{"compound": "Pd3Se2", "space_group": "R3", "system": "bromine replacing selenium (Br_Se), 1 of 14 replaced", "method": "r2SCAN", "density of states within about 0.4 eV of the Fermi level [states/eV per atom]": 0.402}
{"compound": "LaMgRu", "space_group": "P31m", "system": "neutral hydrogen in an interstitial position (H_i), 27-atom simulation cell", "method": "HISS", "density of states within about 0.4 eV of the Fermi level [states/eV per atom]": 0.380}
{"compound": "Al4CuRu3", "space_group": "P4/mmm", "system": "neutral oxygen in an interstitial position (O_i), 32-atom simulation cell", "method": "r2SCAN", "density of states within about 0.4 eV of the Fermi level [states/eV per atom]": 0.389}
{"compound": "Al3Nb2", "space_group": "Fdd2", "system": "zinc replacing aluminum (Zn_Al) (10-fold site), 1 of 18 replaced", "method": "GAM", "density of states within about 0.4 eV of the Fermi level [states/eV per atom]": 0.515}
{"compound": "IrLa2Ni3Sn4", "space_group": "P-4m2", "method": "HSE06", "density of states within about 0.4 eV of the Fermi level [states/eV per atom]": 0.495}
{"compound": "As4La2Ni3Pd", "space_group": "P-4m2", "system": "neutral lanthanum-site vacancy (V_La), 30-atom simulation cell", "method": "r2SCAN", "density of states within about 0.4 eV of the Fermi level [states/eV per atom]": 0.551}
{"compound": "CGaMo2 MAX phase", "system": "lithium replacing molybdenum (Li_Mo), 1 of 16 replaced", "method": "LDA", "density of states within about 0.4 eV of the Fermi level [states/eV per atom]": 0.548}
{"compound": "O3TiV", "space_group": "R32", "system": "neutral oxygen-site vacancy (v_O) (site 1 of 2), 40-atom simulation cell", "method": "r2SCAN", "remark": "not the ground state", "density of states within about 0.4 eV of the Fermi level [states/eV per atom]": 0.282, "spin polarisation near the Fermi level [%]": -27.64, "net spin moment of the cell [μB]": 16, "largest spin moment on one atom [μB]": 1.852}
{"compound": "Ir6NiRu", "space_group": "P4/mmm", "method": "r2SCAN", "density of states within about 0.4 eV of the Fermi level [states/eV per atom]": 1.008}
{"compound": "Ga3AlN2Sb2", "space_group": "P1", "system": "neutral Ga vacancy (site 1 of 6), 32-atom cell", "method": "LDA", "density of states within about 0.4 eV of the Fermi level [states/eV per atom]": 0.210}
{"compound": "CuNbRu2", "space_group": "P4/mmm", "system": "gold replacing ruthenium (Au_Ru), 1 of 16 replaced", "method": "HSE06", "density of states within about 0.4 eV of the Fermi level [states/eV per atom]": 0.594}
{"compound": "Ag6InSb", "space_group": "P4/mmm", "method": "r2SCAN", "density of states within about 0.4 eV of the Fermi level [states/eV per atom]": 0.263}
{"compound": "NiPd9Sn2", "space_group": "P4/mmm", "system": "lead replacing tin (Pb_Sn), 1 of 4 replaced", "method": "HISS", "density of states within about 0.4 eV of the Fermi level [states/eV per atom]": 0.291, "spin polarisation near the Fermi level [%]": -14.13}
{"compound": "AgAuInPd", "space_group": "I-4m2", "method": "PBEsol", "density of states within about 0.4 eV of the Fermi level [states/eV per atom]": 0.358, "shear modulus (Hill average) [GPa]": 30.55, "Young's modulus (Hill average) [GPa]": 85.54, "elastic constant C11 [GPa]": 167.1, "elastic constant C12 [GPa]": 120.3, "elastic constant C13 [GPa]": 136.1}
{"compound": "Al5Fe2Ti", "space_group": "I4/mmm", "system": "gallium replacing aluminum (Ga_Al) (13-fold site), 1 of 20 replaced", "method": "r2SCAN", "remark": "doubtful: the cells may differ in a second way, such as a distortion that only some of them made, so their differences needn't come from the stated change", "density of states within about 0.4 eV of the Fermi level [states/eV per atom]": 0.477, "spin polarisation near the Fermi level [%]": -42.56, "net spin moment of the cell [μB]": 17.17, "largest spin moment on one atom [μB]": 2.507}
{"compound": "Hf3Zr3TiN8", "space_group": "R-3m", "method": "PBEsol", "density of states within about 0.4 eV of the Fermi level [states/eV per atom]": 0.240}
{"compound": "Ta (tantalum)", "space_group": "Im-3m", "system": "hafnium on a lattice site (Hf_Ta), 1 of 32 replaced", "method": "HSE06", "density of states within about 0.4 eV of the Fermi level [states/eV per atom]": 1.091}
{"compound": "Ba2PtInO6", "space_group": "Fm-3m", "system": "neutral B interstitial, 30-atom cell", "method": "r2SCAN", "density of states within about 0.4 eV of the Fermi level [states/eV per atom]": 0.039}
{"compound": "MgPPd3", "space_group": "P-1", "system": "neutral antisite phosphorus on the palladium sublattice (P_Pd) (site 1 of 3), 30-atom simulation cell", "method": "optB88-vdW", "density of states within about 0.4 eV of the Fermi level [states/eV per atom]": 0.388}
{"compound": "Ti5TaIr2", "space_group": "P-4m2", "system": "neutral Ir-on-Ti antisite (site 1 of 2), 32-atom cell", "method": "r2SCAN", "density of states within about 0.4 eV of the Fermi level [states/eV per atom]": 0.993}
{"compound": "Ir2NbRh", "space_group": "P4/mmm", "system": "molybdenum replacing niobium (Mo_Nb), 1 of 8 replaced", "method": "r2SCAN+SOC", "density of states within about 0.4 eV of the Fermi level [states/eV per atom]": 0.448}
{"compound": "Y2MnSi2", "space_group": "C2/m", "system": "neutral Si-on-Mn antisite, 30-atom cell", "method": "HSE06", "density of states within about 0.4 eV of the Fermi level [states/eV per atom]": 0.328, "spin polarisation near the Fermi level [%]": 3.56, "net spin moment of the cell [μB]": 4.29, "largest spin moment on one atom [μB]": 3.756}
{"compound": "RuRhAlSi", "space_group": "F-43m", "system": "neutral Ru-on-Al antisite, 32-atom cell", "method": "r2SCAN", "density of states within about 0.4 eV of the Fermi level [states/eV per atom]": 0.440}
{"compound": "Zr2Si (dizirconium silicide)", "space_group": "I4/mcm", "system": "aluminum replacing zirconium (Al_Zr), 1 of 16 replaced", "method": "r2SCAN", "density of states within about 0.4 eV of the Fermi level [states/eV per atom]": 0.564}